vdW-DF2 run on ordered SrRhGe0.5Si0.5 in P4mm finished: electronic density of states near the Fermi level (within about 0.2 eV) = 0.549 states/eV per atom
HSE06 hybrid DFT run on BiInS2 in C2/c finished: electronic density of states near the Fermi level (within about 0.2 eV) = 0.133 states/eV per atom
DFT (PBEsol) run on Co2FeNi in I-4m2 finished: electronic density of states near the Fermi level (within about 0.2 eV) = 0.841 states/eV per atom, mean Fermi velocity ⟨vF⟩ = 3.225 10⁵ m/s, spin polarisation in the vicinity of the Fermi level = -55.80 %, GH = 108.0 GPa, aggregate Young's modulus Y (VRH) = 280.2 GPa, elastic modulus C11 = 305.8 GPa
r²SCAN+rVV10 run on AuBa6Cd in I4/mmm finished: electronic density of states near the Fermi level (within about 0.2 eV) = 1.081 states/eV per atom
AM05 run on CoGaMnTi in F-43m finished: electronic density of states near the Fermi level (within about 0.2 eV) = 1.065 states/eV per atom, mean Fermi velocity ⟨vF⟩ = 1.326 10⁵ m/s, spin polarisation in the vicinity of the Fermi level = -88.93 %, maximum local spin moment = 0.856 μB
WC run on AlPtW2 in Pmmm finished: electronic density of states near the Fermi level (within about 0.2 eV) = 0.516 states/eV per atom, mean Fermi velocity ⟨vF⟩ = 3.527 10⁵ m/s
HSE06 hybrid DFT run on LaPbRuSi in P2_1/m finished: electronic density of states near the Fermi level (within about 0.2 eV) = 0.294 states/eV per atom
vdW-DF2 run on CoRu6 in R-3m finished: electronic density of states near the Fermi level (within about 0.2 eV) = 1.216 states/eV per atom, spin polarisation in the vicinity of the Fermi level = -1.23 %, maximum local spin moment = 0.823 μB